Calculated properties

crystal	system	method	remark	result
dissociative electron ionisation of an isolated NiF molecule into Ni⁺, neutral F and 2 outgoing electrons	-	ωB97M-V//ωB97X-D3(BJ)	not checked against measurements	thermochemical threshold energy at 0 K 11.99 eV
gas-phase reaction POCl3 → POCl2 + Cl	-	PBE0-D3(BJ)	-	bond dissociation enthalpy at 298 K 354.2 kJ/mol; reaction entropy at 298 K and 1 bar 154 J/(mol K)
rhombohedral AlF3	nitrogen interstitial defect (N_i)	DFT-r2SCAN	-	distance from the N atom to its nearest neighbour, F (charge 0) 1.37 Å; distance from the N atom to its nearest neighbour, F (charge -1) 1.48 Å
bare, unpassivated (110) RuAl	C atom (bonded to 3 H and C; one of 3 alike) of intact adsorbed (2,4-dimethylpentadienyl)(ethylcyclopentadienyl)ruthenium, coverage 1.00 per nm²	r2SCAN+rVV10	partly dissociated, with a bond stretched by over 18%	shortest bond length C-H 1.09 Å; longest bond length C-H 1.10 Å; bond length C-C 1.51 Å; height above the adsorbate-free surface's top heavy atom 3.8 Å
diamond-cubic Ge	tin–hydrogen complex (Sn_Ge–H_i), net spin 0 μB at charge +1 and 1 μB at charge 0, in a metastable form at charge 0	DFT-HSE06	one charge is never the lowest (negative U); the pair isn't bound at some charges; depends on the cell's size; such energies were too low in their lab check	vertical photoionization energy (electron release from charge 0) 0.10 eV; vertical emission energy if radiative (hole capture at charge 0) 0.69 eV
electron-impact ion-pair formation from gas-phase TiCl3(NC4H8) giving TiCl2(NC4H8)⁺ and Cl⁻	ligand: pyrrolidino	PBE0-D3(BJ)//ωB97X-D3(BJ)	not checked against measurements	thermochemical threshold energy at 0 K 8.02 eV
bare Mo(110) surface	reaction Ru(tmm)(CO)3 → Ru(tmm)(CO)2* + CO* (Ru(tmm)(CO)3 = tricarbonyl(trimethylenemethane)ruthenium) at a full inhibitor layer of butanal (bound by butanal → C4H7O* + ½ H2; 5.9 per nm²), less one molecule per cell,, 1.54 nm² cell, gas at 10 Pa	transition-state theory on optB88-vdW//r2SCAN+rVV10	not checked against measurements; a spectator ligand has slipped on or left its metal; from a constrained structure, not a true saddle; the inhibitors move aside, over an unknown barrier; the top may be a constrained point on the way into the layer; with estimated vibrations	log10 of the net rate per site in s⁻¹, ignoring competing reactions (150 °C) -20.0; log10 of the net rate per site in s⁻¹, ignoring competing reactions (250 °C) -16.7; log10 of the net rate per site in s⁻¹, ignoring competing reactions (350 °C) -14.9
helium–mercury neutral-atom pair in isolation	lowest electronic state found, spin-unrestricted	scalar-relativistic PBE0	unlike r2SCAN's	net number of unpaired spins (0.4 Å apart) 0.00